Calculated properties

Ga3 Pd1 Sn4 Sr2 in P-4m2, #115
functional: r²SCAN
formation energy: -0.4 eV atom⁻¹